With LAK on r²SCAN geometries, we obtain for an In atom (bonded to 6 O; 3.19 Å from the defect) at interstitial H (charge +1; as a hydroxyl; nearest metals In at 2.4 Å, In at 2.6 Å, Ga at 2.9 Å, In at 3.0 Å and Ga at 3.1 Å) in amorphous InGaZnO4 (remark: such values missed their lab check, which had only other elements; a learned potential made the glass) a C_Q(¹¹⁵In) of -154 MHz.
With HSE06 on r²SCAN geometries, we obtain for an In atom (bonded to 5 O; to 6 O without the defect; 2.82 Å from the defect) at an O vacancy (charge 0; the missing O was bonded to 1 In, 2 Ga and 1 Zn; nearest metals Ga at 1.6 Å, Ga at 1.7 Å, Zn at 1.8 Å, In at 2.8 Å and Ga at 3.2 Å) in amorphous In-Ga-Zn oxide (In:Ga:Zn = 1:3:6) (remark: such values missed their lab check, which had only other elements; a learned potential made the glass; the sign means little, as η is near 1) a C_Q(¹¹⁵In) of -355 MHz.
Calculations on an In atom (bonded to 6 O at 2.11 to 2.32 Å) in a-InGaZnO (In:Ga:Zn = 4:1:1) (non-defective cell, melt-quench realization 3) with DFT (r2SCAN) (remark: such values missed their lab check, which had only other elements; a learned potential made the glass) yield a C_Q(¹¹⁵In) of -214 MHz and an EFG asymmetry parameter η of 0.67.
With DFT (r2SCAN), we obtain for an In atom (bonded to 5 O at 2.08 to 2.22 Å) in a-InGaZnO (In:Ga:Zn = 5:1:6) (non-defective cell, melt-quench realization 1) (remark: such values missed their lab check, which had only other elements; a learned potential made the glass) a C_Q(¹¹⁵In) of 206 MHz and an EFG asymmetry parameter η of 0.52.
Calculations on an In atom (bonded to 5 O; to 6 O without the defect; 2.38 Å from the defect) at an O vacancy (charge +2; the missing O was bonded to 3 In and 1 Zn; nearest metals Zn at 2.1 Å, In at 2.4 Å, In at 2.6 Å, In at 2.7 Å and Zn at 2.8 Å) in amorphous ternary oxide containing indium and zinc in a mole ratio of 1 to 1 with LAK on r²SCAN geometries (remark: such values missed their lab check, which had only other elements; a learned potential made the glass) yield a C_Q(¹¹⁵In) of -123 MHz.
With LAK on r²SCAN geometries, we obtain for an In atom (with a share of the trapped electrons; neighbours O at 2.08, 2.22, 2.26 and 2.29 Å; nearest metal In at 2.88 Å; 1.91 Å from the defect) at an O vacancy (charge 0; the missing O was bonded to 3 In and 1 Ga; nearest metals In at 1.9 Å, In at 2.2 Å, In at 2.5 Å, Ga at 3.1 Å and Ga at 3.5 Å) in amorphous In-Ga oxide (In:Ga = 3:1) (remark: such values missed their lab check, which had only other elements; a learned potential made the glass; it may ionize in a larger cell; includes a lasting rearrangement of the glass; the sign means little, as η is near 1) a C_Q(¹¹⁵In) of -208 MHz and an EFG asymmetry parameter η of 0.98.
With LAK on r²SCAN geometries, we obtain for an In atom (bonded to 6 O at 2.14 to 2.62 Å) in amorphous ternary oxide containing indium and zinc in a mole ratio of 1 to 3 (non-defective cell, melt-quench realization 2) (remark: such values missed their lab check, which had only other elements; a learned potential made the glass) a C_Q(¹¹⁵In) of 221 MHz.
Calculations on an In atom (bonded to 5 O; to 6 O without the defect; 2.06 Å from the defect) at an O vacancy (charge +2; the missing O was bonded to 2 In, 1 Ga and 1 Zn; nearest metals In at 2.1 Å, In at 2.3 Å, Ga at 2.4 Å, Zn at 2.9 Å and Ga at 3.3 Å) in a-InGaZnO (In:Ga:Zn = 3:1:2) with LAK on r²SCAN geometries (remark: such values missed their lab check, which had only other elements; a learned potential made the glass; includes a lasting rearrangement of the glass) yield a C_Q(¹¹⁵In) of 220 MHz.
With DFT (r2SCAN), we obtain for an In atom (bonded to 5 O; 3.52 Å from the defect) at interstitial H (charge +1; as a hydroxyl; nearest metals Ga at 2.4 Å, Zn at 2.5 Å, Ga at 2.5 Å, Ga at 2.8 Å and In at 2.9 Å) in a-InGaZnO (In:Ga:Zn = 2:2:1) (remark: such values missed their lab check, which had only other elements; a learned potential made the glass; includes a lasting rearrangement of the glass) a C_Q(¹¹⁵In) of 311 MHz and an EFG asymmetry parameter η of 0.20.
With LAK on r²SCAN geometries, we obtain for an In atom (bonded to 4 O and 1 H; to 4 O without the defect; 1.97 Å from the defect) at interstitial H (charge -1; as H on metal; nearest metals Zn at 1.7 Å, In at 2.0 Å, Zn at 2.5 Å, Ga at 3.1 Å and Zn at 3.1 Å) in a-InGaZnO (In:Ga:Zn = 1:1:2) (remark: such values missed their lab check, which had only other elements; a learned potential made the glass; usually not the lowest form at this charge; the sign means little, as η is near 1) a C_Q(¹¹⁵In) of 204 MHz.
With HSE06 on r²SCAN geometries, we obtain for an In atom (bonded to 6 O at 2.04 to 2.40 Å) in amorphous ternary oxide containing indium and gallium in a mole ratio of 1 to 2 (non-defective cell, melt-quench realization 2) (remark: such values missed their lab check, which had only other elements; a learned potential made the glass) a C_Q(¹¹⁵In) of -303 MHz.
Calculations on an In atom (bonded to 6 O; 3.46 Å from the defect) at an O vacancy holding one H (charge -1; as H on metal; the missing O was bonded to 3 In; nearest metals In at 1.6 Å, In at 2.1 Å, Ga at 3.1 Å, In at 3.5 Å and In at 3.6 Å) in amorphous ternary oxide containing indium and gallium in a mole ratio of 1 to 1 with LAK on r²SCAN geometries (remark: such values missed their lab check, which had only other elements; a learned potential made the glass; it may ionize in a larger cell; metals trap two of the electrons, and in HSE06 such forms are almost never as stable as charge +1) yield a C_Q(¹¹⁵In) of -353 MHz.